First-principles data

DFT (r2SCAN) gives a (001)-oriented orthorhombic Ni2YZr surface in No. 38 (spin-paired calculation) a surface formation energy of 1.24 J/m2.
DFT (r2SCAN) gives a (100)-oriented tetragonal BNb4S4 surface in No. 140 a surface formation energy of 0.01 J/m2.
DFT (r2SCAN) predicts that the (100) surface of Li2TiN2 in Ibca has a surface formation energy of 1.97 J/m2.
DFT (r2SCAN) predicts that a (10-14)-oriented rhombohedral Rh3Y surface in No. 166 has a surface formation energy of 2.05 J/m2.
DFT (r2SCAN) predicts that a (010)-oriented triclinic Al5C20N4PSi18 surface in No. 1 has a surface formation energy of 2.94 J/m2.
DFT (r2SCAN) gives a (1-10)-oriented triclinic As32BGaMg15Si15 surface in No. 1 a surface formation energy of 0.70 J/m2.
DFT (r2SCAN) predicts that the (100) face of gahnite (zinc aluminate) has a surface formation energy of 1.71 J/m2.
DFT (r2SCAN) predicts that a (11-1)-oriented monoclinic Ba2Ca3N6Si2 surface in No. 12 has a surface formation energy of 0.70 J/m2.
DFT (r2SCAN) gives a (310)-oriented cubic MoTi surface in No. 221 a surface formation energy of 2.21 J/m2.
r²SCAN+rVV10 predicts that a (110)-oriented cubic KMoO3 surface in No. 221 has a surface formation energy of 1.37 J/m2.
r²SCAN+rVV10 gives the (001) surface of Pd8Au7In3 in Cmmm a surface formation energy of 1.62 J/m2.
DFT (r2SCAN) predicts that a (110)-oriented cubic Cu4PtYb surface in No. 216 has a surface formation energy of 1.55 J/m2.